First-principles data

According to ωB97X-D3(BJ), gaseous Cu(acac)⁻ (doublet, anion of: (acetylacetonato)copper) has a stockholder (Hirshfeld) charge on Cu of -0.31 e, a total Hirshfeld charge of the acac fragment of -0.69 e, a Hirshfeld Nα − Nβ for the Cu atom of 0.92 and a Hirshfeld spin population on the acetylacetonato ligand of 0.07.

At the ωB97X-D3(BJ) level, gaseous Cu(OEt)⁺ (doublet, cation of: ethoxocopper) shows a stockholder (Hirshfeld) charge on Cu of 0.74 e, a stockholder (Hirshfeld) charge on the EtO ligand of 0.26 e, a Hirshfeld Nα − Nβ for the Cu atom of 0.08 and a Hirshfeld spin population of the ethoxide ligand of 0.92.

According to ωB97X-D3(BJ), gaseous Cu(OH)⁻ (doublet, anion of: hydroxocopper) has a stockholder (Hirshfeld) charge on Cu of -0.46 e, an OH group charge (Hirshfeld) of -0.54 e, a Hirshfeld Nα − Nβ for the Cu atom of 0.93 and an unpaired spin population on the hydroxyl ligand from Hirshfeld analysis of 0.07.

At the ωB97X-D3(BJ) level, gaseous CuCl(NH2)⁺ (singlet, rearranged, cation of: amidochlorocopper) shows a stockholder (Hirshfeld) charge on Cu of 0.68 e and a stockholder (Hirshfeld) charge on Cl of 0.12 e.